DFT results

1. P21/c monoclinic phase of HfO2 with Ti dopants occupying 6.25% of cation sites, clamped to the polar phase's (111) plane at 0% biaxial strain, in its own lowest orientation, one quasi-random Hf30Ti2O64 cell: HSE06 on r2SCAN+rVV10 geometries (remark: not checked against measurements; the monoclinic phase is strongly distorted) energy of the highest filled state with respect to the polar Pca2_1 film's, with the anions as the alignment reference -0.15 eV, CBM position referenced to the CBM of the polar Pca21 film, using anion alignment 0.14 eV
2. polar orthorhombic (Pca21) Hf0.5Zr0.5O2 with Y on 6.25% of the cation sites and compensating vacancies on 1.56% of the O sites, clamped to the polar phase's (111) plane at 0% biaxial strain, in its own lowest orientation, one quasi-random Hf15Zr15Y2O63 cell: HSE06 on r2SCAN+rVV10 geometries (remark: not checked against measurements) energy of the highest filled state with respect to the polar Pca2_1 film's, with the anions as the alignment reference 0.00 eV, CBM position referenced to the CBM of the polar Pca21 film, using anion alignment 0.00 eV
3. P42/nmc-phase HfO2 whose cation sites are 3.12% Ba and whose O sites are 1.56% vacant, the vacancies compensating the dopant, clamped to the polar phase's (001) plane at -1% biaxial strain, in its own lowest orientation, one quasi-random Hf31BaO63 cell: HSE06 on r2SCAN+rVV10 geometries (remark: not checked against measurements; the tetragonal cell is distorted, and is tetragonal only on average) energy of the highest filled state with respect to the polar Pca2_1 film's, with the anions as the alignment reference -0.03 eV, CBM position referenced to the CBM of the polar Pca21 film, using anion alignment 0.23 eV
4. P21/c monoclinic phase of HfO2 with Ce dopants occupying 6.25% of cation sites, clamped to the polar phase's (111) plane at 0% biaxial strain, in its own lowest orientation, one quasi-random Hf30Ce2O64 cell: HSE06 on r2SCAN+rVV10 geometries (remark: not checked against measurements; the monoclinic phase is strongly distorted) energy of the highest filled state with respect to the polar Pca2_1 film's, with the anions as the alignment reference -0.20 eV, CBM position referenced to the CBM of the polar Pca21 film, using anion alignment -0.05 eV
5. antipolar orthorhombic (Pbca) Hf0.5Zr0.5O2 with Ce on 6.25% of the cation sites, clamped to the polar phase's (001) plane at +1% biaxial strain, in its own lowest orientation, one quasi-random Hf15Zr15Ce2O64 cell: HSE06 on r2SCAN+rVV10 geometries (remark: not checked against measurements) energy of the highest filled state with respect to the polar Pca2_1 film's, with the anions as the alignment reference -0.12 eV, CBM position referenced to the CBM of the polar Pca21 film, using anion alignment 0.06 eV
6. HfO2 + 3.12 at.% Mg (cation basis), orthorhombic Pbca, antipolar, with 1.56% of O sites empty to balance the dopant charge, clamped to the polar phase's (001) plane at -1% biaxial strain, in its own lowest orientation, one quasi-random Hf31MgO63 cell: HSE06 on r2SCAN+rVV10 geometries (remark: not checked against measurements) energy of the highest filled state with respect to the polar Pca2_1 film's, with the anions as the alignment reference -0.10 eV, CBM position referenced to the CBM of the polar Pca21 film, using anion alignment -0.01 eV
7. P42/nmc-phase HfO2 whose cation sites are 6.25% Al and whose O sites are 1.56% vacant, the vacancies compensating the dopant, clamped to the polar phase's (001) plane at +2% biaxial strain, in its own lowest orientation, one quasi-random Hf30Al2O63 cell: HSE06 on r2SCAN+rVV10 geometries (remark: not checked against measurements; the tetragonal cell is distorted, and is tetragonal only on average) energy of the highest filled state with respect to the polar Pca2_1 film's, with the anions as the alignment reference -0.07 eV, CBM position referenced to the CBM of the polar Pca21 film, using anion alignment 0.57 eV
8. antipolar orthorhombic (Pbca) HfO2 with Si on 6.25% of the cation sites, clamped to the polar phase's (001) plane at -1% biaxial strain, in its own lowest orientation, one quasi-random Hf30Si2O64 cell: HSE06 on r2SCAN+rVV10 geometries (remark: not checked against measurements) energy of the highest filled state with respect to the polar Pca2_1 film's, with the anions as the alignment reference 0.12 eV, CBM position referenced to the CBM of the polar Pca21 film, using anion alignment -0.41 eV
9. Ge-doped polar orthorhombic Hf0.5Zr0.5O2 (Pca2₁) with Ge on 6.25% of cation sites, clamped to the polar phase's (001) plane at -1% biaxial strain, in its own lowest orientation, one quasi-random Hf15Zr15Ge2O64 cell: HSE06 on r2SCAN+rVV10 geometries (remark: not checked against measurements) energy of the highest filled state with respect to the polar Pca2_1 film's, with the anions as the alignment reference 0.00 eV, CBM position referenced to the CBM of the polar Pca21 film, using anion alignment 0.00 eV
10. polar orthorhombic (Pca21) Hf0.5Zr0.5O2 with Gd on 6.25% of the cation sites and compensating vacancies on 1.56% of the O sites, clamped to the polar phase's (111) plane at +3% biaxial strain, in its own lowest orientation, one quasi-random Hf15Zr15Gd2O63 cell: HSE06 on r2SCAN+rVV10 geometries (remark: not checked against measurements; 4f levels left out) energy of the highest filled state with respect to the polar Pca2_1 film's, with the anions as the alignment reference 0.00 eV, CBM position referenced to the CBM of the polar Pca21 film, using anion alignment 0.00 eV
11. P42/nmc-phase Hf0.5Zr0.5O2 whose cation sites are 6.25% Sc and whose O sites are 1.56% vacant, the vacancies compensating the dopant, clamped to the polar phase's (111) plane at +2% biaxial strain, in its own lowest orientation, one quasi-random Hf15Zr15Sc2O63 cell: HSE06 on r2SCAN+rVV10 geometries (remark: not checked against measurements; the tetragonal cell is distorted, and is tetragonal only on average) energy of the highest filled state with respect to the polar Pca2_1 film's, with the anions as the alignment reference -0.11 eV, CBM position referenced to the CBM of the polar Pca21 film, using anion alignment 0.46 eV
12. centrosymmetric orthorhombic HfO2 (Pbcn), clamped to the polar phase's (011) plane at +2% biaxial strain, in its own lowest orientation: HSE06 on r2SCAN+rVV10 geometries (remark: not checked against measurements) energy of the highest filled state with respect to the polar Pca2_1 film's, with the anions as the alignment reference -0.29 eV, CBM position referenced to the CBM of the polar Pca21 film, using anion alignment 0.00 eV
13. P21/c monoclinic phase of Hf0.5Zr0.5O2 with Ti dopants occupying 6.25% of cation sites, clamped to the polar phase's (001) plane at 0% biaxial strain, in its own lowest orientation, one quasi-random Hf15Zr15Ti2O64 cell: HSE06 on r2SCAN+rVV10 geometries (remark: not checked against measurements) energy of the highest filled state with respect to the polar Pca2_1 film's, with the anions as the alignment reference -0.06 eV, CBM position referenced to the CBM of the polar Pca21 film, using anion alignment 0.00 eV
14. Hf0.5Zr0.5O2 with the monoclinic P21/c structure, Mg acceptors on 3.12% of the cation sublattice, O-site vacancies (1.56%) providing charge compensation, clamped to the polar phase's (111) plane at +2% biaxial strain, in its own lowest orientation, one quasi-random Zr16Hf15MgO63 cell: HSE06 on r2SCAN+rVV10 geometries (remark: not checked against measurements) energy of the highest filled state with respect to the polar Pca2_1 film's, with the anions as the alignment reference -0.15 eV, CBM position referenced to the CBM of the polar Pca21 film, using anion alignment -0.08 eV
15. P42/nmc-phase ZrO2 whose cation sites are 6.25% Al and whose O sites are 1.56% vacant, the vacancies compensating the dopant, clamped to the polar phase's (111) plane at -1% biaxial strain, in its own lowest orientation, one quasi-random Zr30Al2O63 cell: HSE06 on r2SCAN+rVV10 geometries (remark: not checked against measurements; the polar phase is strongly distorted) energy of the highest filled state with respect to the polar Pca2_1 film's, with the anions as the alignment reference -0.14 eV, CBM position referenced to the CBM of the polar Pca21 film, using anion alignment 0.07 eV
16. ZrO2 + 3.12 at.% Ba (cation basis), orthorhombic Pbca, antipolar, with 1.56% of O sites empty to balance the dopant charge, clamped to the polar phase's (001) plane at -3% biaxial strain, in its own lowest orientation, one quasi-random Zr31BaO63 cell: HSE06 on r2SCAN+rVV10 geometries (remark: not checked against measurements) energy of the highest filled state with respect to the polar Pca2_1 film's, with the anions as the alignment reference -0.23 eV, CBM position referenced to the CBM of the polar Pca21 film, using anion alignment -0.19 eV
17. HfO2:Ca (Pca2₁, 3.12% cation-site substitution, 1.56% of O sites vacant for charge balance), clamped to the polar phase's (111) plane at 0% biaxial strain, in its own lowest orientation, one quasi-random Hf31CaO63 cell: HSE06 on r2SCAN+rVV10 geometries (remark: not checked against measurements) energy of the highest filled state with respect to the polar Pca2_1 film's, with the anions as the alignment reference 0.00 eV, CBM position referenced to the CBM of the polar Pca21 film, using anion alignment 0.00 eV
18. antipolar orthorhombic (Pbca) ZrO2 with Si on 6.25% of the cation sites, clamped to the polar phase's (001) plane at -2% biaxial strain, in its own lowest orientation, one quasi-random Zr30Si2O64 cell: HSE06 on r2SCAN+rVV10 geometries (remark: not checked against measurements) energy of the highest filled state with respect to the polar Pca2_1 film's, with the anions as the alignment reference 0.01 eV, CBM position referenced to the CBM of the polar Pca21 film, using anion alignment -0.20 eV
19. antipolar orthorhombic Pbca HfO2 with an uncompensated oxygen-vacancy concentration of 3.12% of O sites, clamped to the polar phase's (111) plane at -2% biaxial strain, in its own lowest orientation, Hf32O62 cell: HSE06 on r2SCAN+rVV10 geometries (remark: not checked against measurements) energy of the highest filled state with respect to the polar Pca2_1 film's, with the anions as the alignment reference -0.03 eV, CBM position referenced to the CBM of the polar Pca21 film, using anion alignment 0.05 eV
20. Ti-doped polar orthorhombic ZrO2 (Pca2₁) with Ti on 6.25% of cation sites, clamped to the polar phase's (111) plane at +3% biaxial strain, in its own lowest orientation, one quasi-random Zr30Ti2O64 cell: HSE06 on r2SCAN+rVV10 geometries (remark: not checked against measurements; the polar phase is strongly distorted; the best-oriented polar phase is strongly distorted) energy of the highest filled state with respect to the polar Pca2_1 film's, with the anions as the alignment reference 0.00 eV, CBM position referenced to the CBM of the polar Pca21 film, using anion alignment 0.00 eV
21. ZrO2:Sr (Pca2₁, 3.12% cation-site substitution, 1.56% of O sites vacant for charge balance), clamped to the polar phase's (111) plane at +1% biaxial strain, in its own lowest orientation, one quasi-random Zr31SrO63 cell: HSE06 on r2SCAN+rVV10 geometries (remark: not checked against measurements) energy of the highest filled state with respect to the polar Pca2_1 film's, with the anions as the alignment reference 0.00 eV, CBM position referenced to the CBM of the polar Pca21 film, using anion alignment 0.00 eV
22. antipolar o-phase of ZrO2 with space group P 2_1/b 2_1/c 2_1/a (Pbca), clamped to the polar phase's (001) plane at +1% biaxial strain, in its own lowest orientation: HSE06 on r2SCAN+rVV10 geometries (remark: not checked against measurements) energy of the highest filled state with respect to the polar Pca2_1 film's, with the anions as the alignment reference -0.13 eV, CBM position referenced to the CBM of the polar Pca21 film, using anion alignment -0.19 eV
23. ZrO2 + 6.25 at.% Y (cation basis), orthorhombic Pbca, antipolar, with 1.56% of O sites empty to balance the dopant charge, clamped to the polar phase's (001) plane at -3% biaxial strain, in its own lowest orientation, one quasi-random Zr30Y2O63 cell: HSE06 on r2SCAN+rVV10 geometries (remark: not checked against measurements) energy of the highest filled state with respect to the polar Pca2_1 film's, with the anions as the alignment reference -0.22 eV, CBM position referenced to the CBM of the polar Pca21 film, using anion alignment -0.12 eV
24. P42/nmc-phase ZrO2 whose cation sites are 3.12% Ca and whose O sites are 1.56% vacant, the vacancies compensating the dopant, clamped to the polar phase's (001) plane at +1% biaxial strain, in its own lowest orientation, one quasi-random Zr31CaO63 cell: HSE06 on r2SCAN+rVV10 geometries (remark: not checked against measurements) energy of the highest filled state with respect to the polar Pca2_1 film's, with the anions as the alignment reference -0.10 eV, CBM position referenced to the CBM of the polar Pca21 film, using anion alignment 0.32 eV
25. tetragonal (P42/nmc) Hf0.5Zr0.5O2 with La on 6.25% of the cation sites and compensating vacancies on 1.56% of the O sites, clamped to the polar phase's (111) plane at +1% biaxial strain, in its own lowest orientation, one quasi-random Hf15Zr15La2O63 cell: HSE06 on r2SCAN+rVV10 geometries (remark: not checked against measurements; the tetragonal cell is distorted, and is tetragonal only on average) energy of the highest filled state with respect to the polar Pca2_1 film's, with the anions as the alignment reference -0.01 eV, CBM position referenced to the CBM of the polar Pca21 film, using anion alignment 0.55 eV
26. HfO2:Sr (Pca2₁, 3.12% cation-site substitution, 1.56% of O sites vacant for charge balance), clamped to the polar phase's (111) plane at +3% biaxial strain, in its own lowest orientation, one quasi-random Hf31SrO63 cell: HSE06 on r2SCAN+rVV10 geometries (remark: not checked against measurements) energy of the highest filled state with respect to the polar Pca2_1 film's, with the anions as the alignment reference 0.00 eV, CBM position referenced to the CBM of the polar Pca21 film, using anion alignment 0.00 eV
27. polar orthorhombic (Pca21) ZrO2 with Gd on 6.25% of the cation sites and compensating vacancies on 1.56% of the O sites, clamped to the polar phase's (001) plane at 0% biaxial strain, in its own lowest orientation, one quasi-random Zr30Gd2O63 cell: HSE06 on r2SCAN+rVV10 geometries (remark: not checked against measurements; 4f levels left out) energy of the highest filled state with respect to the polar Pca2_1 film's, with the anions as the alignment reference 0.00 eV, CBM position referenced to the CBM of the polar Pca21 film, using anion alignment 0.00 eV
28. polar orthorhombic (Pca21) Hf0.5Zr0.5O2 with Ca on 3.12% of the cation sites and compensating vacancies on 1.56% of the O sites, clamped to the polar phase's (001) plane at +3% biaxial strain, in its own lowest orientation, one quasi-random Zr16Hf15CaO63 cell: HSE06 on r2SCAN+rVV10 geometries (remark: not checked against measurements) energy of the highest filled state with respect to the polar Pca2_1 film's, with the anions as the alignment reference -0.06 eV, CBM position referenced to the CBM of the polar Pca21 film, using anion alignment 0.09 eV
29. P42/nmc tetragonal ZrO2 containing 6.25% cerium on the metal sites, clamped to the polar phase's (111) plane at -1% biaxial strain, in its own lowest orientation, one quasi-random Zr30Ce2O64 cell: HSE06 on r2SCAN+rVV10 geometries (remark: not checked against measurements) energy of the highest filled state with respect to the polar Pca2_1 film's, with the anions as the alignment reference -0.20 eV, CBM position referenced to the CBM of the polar Pca21 film, using anion alignment 0.09 eV
30. antipolar orthorhombic (Pbca) ZrO2 with Sc on 6.25% of the cation sites and compensating vacancies on 1.56% of the O sites, clamped to the polar phase's (111) plane at -2% biaxial strain, in its own lowest orientation, one quasi-random Zr30Sc2O63 cell: HSE06 on r2SCAN+rVV10 geometries (remark: not checked against measurements) energy of the highest filled state with respect to the polar Pca2_1 film's, with the anions as the alignment reference -0.09 eV, CBM position referenced to the CBM of the polar Pca21 film, using anion alignment -0.09 eV